[r2SCAN meta-GGA] Ba2Ag2ZnO2Se2 (Cmce): formation energy per atom = -1.61 eV per atom
[r2SCAN meta-GGA] Pt17Ge9 (Amm2): formation energy per atom = -0.36 eV per atom
[r2SCAN meta-GGA] Mg2ZnBN3 (P63/mmc): formation energy per atom = -0.86 eV per atom
[r2SCAN meta-GGA] LiMgHf2B6 (R3m): formation energy per atom = -0.68 eV per atom
[r2SCAN meta-GGA] Ni2Pt2As5 (P-6m2): formation energy per atom = -0.28 eV per atom
[r2SCAN meta-GGA] CaGe2S5 (Cmce): formation energy per atom = -0.90 eV per atom
[r2SCAN meta-GGA] Ta5W5Au4 (Cmmm): formation energy per atom = -0.10 eV per atom
[r2SCAN meta-GGA] CdAlAsTe (Pmn21): formation energy per atom = -0.53 eV per atom
[r2SCAN meta-GGA] Sr7CuIr16O48 (P31m): formation energy per atom = -1.30 eV per atom
[r2SCAN meta-GGA] Th2TaVN6 (P21/c): formation energy per atom = -1.55 eV per atom
[r2SCAN meta-GGA] KLi6Ti8B24 (P6/mmm): formation energy per atom = -0.73 eV per atom
[r2SCAN meta-GGA] Na4CuCl5 (P3m1): formation energy per atom = -1.76 eV per atom